ωB97M-V//ωB97X-D3(BJ) run on the gas-phase abstraction Si(OCH3)4 + CH3 → Si(OCH2)(OCH3)3 + CH4 finished: enthalpy of reaction at 298 K = -34.6 kJ/mol, molar Gibbs energy change on reaction at 100 °C and a pressure of 1 bar = -37.3 kJ/mol, molar Gibbs energy change on reaction at 200 °C and a pressure of 1 bar = -38.2 kJ/mol, molar Gibbs energy change on reaction at 300 °C and a pressure of 1 bar = -39.2 kJ/mol, molar Gibbs energy change on reaction at 400 °C and a pressure of 1 bar = -40.1 kJ/mol
r2SCAN+rVV10 on rescaled rev-vdW-DF2 geometries run on inward hopping of B atoms at the stepped (211) facet of Rh, 1.4 B atoms/nm², from its most stable site up to 2.15 Å deep to that 2.15 to 4.3 Å deep (remark: not checked against measurements; the slab may have a lower magnetic state) finished: overall energy barrier without zero-point correction = 2.37 eV
r²SCAN run on a-GaZnO (Ga:Zn = 1:1), Zn atom (bonded to 4 O; 2.99 Å from the defect) at an O vacancy holding one H (charge -1; as H on metal; the missing O was bonded to 2 Ga and 1 Zn; nearest metals Ga at 1.8 Å, Ga at 1.8 Å, Zn at 2.4 Å, Zn at 3.0 Å and Zn at 3.3 Å) (remark: such values missed their lab check; a learned potential made the glass; metals trap two of the electrons) finished: electric quadrupole interaction constant C_Q(⁶⁷Zn) = 19.1 MHz, asymmetry ηQ of the quadrupole coupling tensor = 0.15
PBEsol run on zinc-blende InAs [F-43m, cubic], tin dopant on an arsenic site (Sn_As), charge +1, 2 unpaired electrons (remark: rough, as its electronic state depends on the k-points) finished: nearest-neighbor Sn–In distance (3 In atoms) = 2.76 Å, distance between Sn and its 4th closest In neighbour = 2.79 Å
HSE06 ΔSCF on r2SCAN+rVV10 geometries run on amorphous HfO2 with 6.7 OH per nm², C atom (in C7H11HfN; bonded to 3 H and N; one of 2 alike) of the adsorbed product of the step O-H* + O-Hf(C5H5)(NMe2)2* → (O)2Hf(C5H5)(NMe2)* + HNMe2 (earlier: HfCp(NMe2)3 binds at O-H and loses NMe2 as HNMe2), coverage 0.84 per nm² (remark: its lab check passed, but had no case like this; one small patch, and a learned potential made the glass; the product may have lower forms) finished: C 1s core-level binding energy (CLBE, from the surface's pre-adsorption vacuum level, aligned to one measured peak) = 289.82 eV
r2SCAN+rVV10 run on perovskite-phase BaTiO3 with La occupying 4 of the Ba sites and Al occupying 4 of the Ti sites in 8 formula units, one quasi-random cell, stress-free, space group Cc (remark: not checked against measurements) finished: average length of the bonds to barium = 2.795 Å, shortest nearest-neighbour bond length at Ba sites = 2.722 Å, effective coordination number of Ba = 11.9, maximum barium offset with respect to its site in the ideal structure = 0.05 Å, average length of the bonds to lanthanum = 2.692 Å, shortest nearest-neighbour bond length at La sites = 2.567 Å
HSE06 on r2SCAN geometries run on amorphous multicomponent oxide with In, Ga and Zn cations in a mole ratio of 2:1:3, O atom (bonded to 1 Ga and 3 Zn; 3.28 Å from the defect) at an O vacancy (charge 0; the missing O was bonded to 3 In; nearest metals In at 1.9 Å, In at 2.0 Å, In at 2.6 Å, Ga at 2.7 Å and Ga at 3.2 Å) (remark: such values missed their lab check; a learned potential made the glass; the sign means little, as η is near 1) finished: ¹⁷O NMR quadrupolar coupling parameter C_Q = 1.43 MHz
ωB97M-V/SMD//B3LYP-D4 run on the first transition state in the aqueous cleavage of the Ge-Si bond of Ge(SiH3)(OH)2-SiH3 (a cluster model of SiGe) by OH⁻, 6 further explicit waters, etchant at 1 mol/L, associative path; at this point: Ge-O forms and 2 H transfers finished: WBI(Ge–Si_leaving) = 0.95, central Ge atomic charge (IAO) = 0.85 e, IAO atomic charge on the departing Si atom = 0.43 e, Wiberg bond index of the forming Ge–O bond = 0.09
r²SCAN run on amorphous multicomponent oxide with In, Ga and Zn cations in a mole ratio of 3:2:1, O atom (bonded to 2 In and 1 Ga; to 2 In, 1 Ga and 1 Zn without the defect; 3.64 Å from the defect) at interstitial H (charge -1; as a hydroxyl; nearest metals Ga at 2.3 Å, Ga at 2.5 Å, In at 2.6 Å, In at 3.1 Å and In at 3.2 Å) (remark: not checked against measurements; a learned potential made the glass; metals trap two of the electrons, and in HSE06 such forms are almost never as stable as charge +1; includes a lasting rearrangement of the glass; without the cell's charged background, about 0.2 eV higher per unit of positive charge; with the core hole its sign may differ) finished: initial-state O 1s binding energy relative to the average for oxygen in the defect-free film = -0.17 eV, O 1s binding energy shift in the initial-state approximation, relative to the same atom without the defect = 0.03 eV
RPBE//rev-vdW-DF2 run on WBr5(g) + 5/2 HCHO(g) → W(s) + 5/2 CO(g) + 5 HBr(g) (remark: this method missed its lab check, putting depositions too far uphill) finished: reaction energy (electronic) = 1.63 eV, free energy change of the reaction at 200 °C, 1 bar of each gas = -1.40 eV, free energy change of the reaction at 300 °C, 1 bar of each gas = -1.93 eV, free energy change of the reaction at 400 °C, 1 bar of each gas = -2.46 eV
DD-r2SCAN run on β-Si3N4 [P63/m], interstitial O next to interstitial O, net spin 0 μB at charge 0 and 1 μB at charge -1, in a metastable form at charge 0 (remark: such barriers missed their lab check, and real ones can be far lower) finished: electron capture barrier from Marcus theory (initial charge state 0) = 2.48 eV, Marcus-theory energy barrier to hole capture, initial charge -1 = 0.16 eV
HSE06 on r2SCAN geometries run on InGaZnO4 (amorphous, low density, 5.24 g/cm³), Ga atom (bonded to 4 O; 3.78 Å from the defect) at an O vacancy with one H 3.1 Å away (charge -1; as H on metal; the missing O was bonded to 1 In, 2 Ga and 1 Zn; the metals nearest to the vacant site are Zn at 1.6 Å, In at 2.0 Å, Ga at 2.3 Å, In at 3.2 Å and Ga at 3.4 Å) (remark: such values missed their lab check; a learned potential made the glass; it may ionize in a larger cell; metals trap two of the electrons, and in HSE06 such forms are almost never as stable as charge +1) finished: gallium-71 quadrupolar coupling C_Q = 14.2 MHz
r2SCAN+rVV10 run on isolated slab with 6 metal-atom layers built from bulk P21/c Hf0.5Zr0.5O2 in the (-111) orientation, Hf and Zr in alternate planes, 2×1 cell, bare, doped with 1 Si for Hf per 88 Å² cell, dopants in the outermost cation layer (remark: not checked against measurements) finished: ECN_av(Si) = 4.0, mean Si–ligand bond length = 1.640 Å, average Bader charge of Si = 3.20 e, mean change in the vectors of bonds distant from the dopant sites = 0.01 Å
HSE06 on r2SCAN geometries run on amorphous In-Ga-Zn oxide (In:Ga:Zn = 1:2:1), H atom (neighbours Ga at 1.54 Å (which has 3 O), Zn at 2.20 Å (4 O); nearest O at 2.65 and 2.67 Å) at an O vacancy holding two H (charge 0; as two H on metals; the missing O was bonded to 2 Ga and 1 Zn; nearest metals Ga at 1.7 Å, Zn at 2.6 Å, Ga at 2.6 Å, Ga at 3.1 Å and Ga at 3.1 Å) (remark: such values missed their lab check, which had only other elements; a learned potential made the glass; includes a lasting rearrangement of the glass) finished: quadrupolar coupling C_Q(²H) = 0.087 MHz, asymmetry ηQ of the quadrupole coupling tensor = 0.06
DD-r2SCAN run on zincite (ZnO), arsenic dopant on a zinc site (As_Zn), net spin 1 μB at charge +2 and 0 μB at charge +1 (remark: one charge is never the lowest (negative U)) finished: generalised configuration coordinate offset ΔQ between the +2 and +1 charge states = 7.32 amu^½ Å, peak atomic displacement for the +2/+1 charge-state pair = 1.20 Å
r2SCAN+rVV10 run on one Na atom on a free-standing 1H-MoS2 sheet missing one complete MoS_6 trigonal prism, where it lands finished: shortest Na–S interatomic distance = 3.29 Å
LAK ΔSCF on r2SCAN geometries run on amorphous In2O3, O atom (neighbours In at 2.11 Å (which has 5 O), In at 2.19 Å (6 O), In at 2.31 Å (6 O), In at 2.34 Å (6 O), In at 2.62 Å (6 O); 2.44 Å from the defect) at an O vacancy (charge +2; the missing O was bonded to 3 In; nearest metals In at 2.2 Å, In at 2.3 Å, In at 2.4 Å, In at 3.1 Å and In at 3.2 Å) (remark: not checked against measurements; a learned potential made the glass; without the cell's charged background, about 0.2 eV higher per unit of positive charge) finished: ΔBE(O 1s) relative to the O mean in the defect-free film = 0.42 eV
r²SCAN run on diamond-cubic Ge [Fd-3m, cubic], substitutional bismuth complexed with hydrogen at an interstitial site (Bi_Ge–H_i), at the measured lattice, charge 0, C3v symmetry, local vibrational mode: the 2nd highest of 2, a bend or wag of H across its bond to Ge, 2-fold degenerate (remark: the cell may be too small) finished: H→D isotope shift of the defect's harmonic vibrational frequency = -216.4 cm⁻¹, harmonic isotopic frequency ratio ω_H/ωD (D substituted for the H atom of the defect) = 1.410
harmonic transition-state theory on optB88-vdW//rev-vdW-DF2 run on ligand dissociation Ir(C2H4)2(acac)* → acac* + Ir(C2H4)2* on the (100) facet of Ir, acac: acetylacetonate (remark: the same calculation in rev-vdW-DF2 missed its lab check on barriers; it probably has a faster way to split; DFT didn't follow the whole path) finished: 200 °C forward rate constant, log10(k/s⁻¹) = 10.9, 300 °C forward rate constant, log10(k/s⁻¹) = 11.3, 400 °C forward rate constant, log10(k/s⁻¹) = 11.7, log₁₀ of the surface reaction probability per collision from the gas phase at 300 °C = 0.0
DD-PBE0 on HSE06 geometries run on 2H-AlN, carbon dopant on a nitrogen site complexed with a zirconium dopant on an aluminum site (C_N–Zr_Al), charge +1, spin 1/2, about C3v symmetry, nucleus: Zr with 3 N at 2.04 Å and 1 C at 2.10 Å, part of the defect, 2.1 Å from the atom with the most spin (remark: the isotropic part is numerically unsure by about 3 MHz; the isotropic part lacks core polarization) finished: ⁹¹Zr isotropic hyperfine coupling constant = -318 MHz
G0W0@ωB97X-D3(BJ)//ωB97X-D3(BJ) run on gaseous Zr(CF3)Cl3, name: trichloro(trifluoromethyl)zirconium (remark: not checked against measurements) finished: negative of the energy of occupied level 13 relative to vacuum, counted from the highest, degenerate levels grouped = 37.8 eV, negative of the energy of occupied level 14 relative to vacuum, counted from the highest, degenerate levels grouped = 39.4 eV, negative of the energy of occupied level 15 relative to vacuum, counted from the highest, degenerate levels grouped = 39.8 eV
r²SCAN run on Mg/Mo co-substituted ZrO2 (monoclinic, P21/c) with cation fractions of 6.25% and 6.25%, respectively, stress-free, one quasi-random Zr28Mg2Mo2O64 cell (remark: not checked against measurements) finished: smallest pseudocubic lattice constant = 5.132 Å, intermediate pseudocubic lattice constant = 5.195 Å, longest edge of the pseudocubic cell = 5.320 Å
r2SCAN+rVV10//rev-vdW-DF2 run on reaction CoCp(CO)2(g) + 2 SiH2Cl2(g) → CoSi2(s) + 5/2 C2H2(g) + 2 CO(g) + 4 HCl(g) (remark: this method missed its lab check, putting depositions too far uphill) finished: reaction energy (electronic) = 8.90 eV, free energy change of the reaction at 200 °C, 1 bar of each gas = 4.78 eV, free energy change of the reaction at 300 °C, 1 bar of each gas = 4.01 eV, free energy change of the reaction at 400 °C, 1 bar of each gas = 3.23 eV
RPBE + harmonic transition-state theory on rescaled rev-vdW-DF2 geometries and vibrations run on subsurface P migration toward the (100) surface of Cu, 1.7 P atoms/nm², from its most stable site 2.15 to 4.3 Å deep to that on the surface (remark: not checked against measurements; the saddle leads to a state with a displaced host atom) finished: log₁₀(k/s⁻¹) at 200 °C = 11.1, log₁₀(k/s⁻¹) at 300 °C = 11.4, log₁₀(k/s⁻¹) at 400 °C = 11.6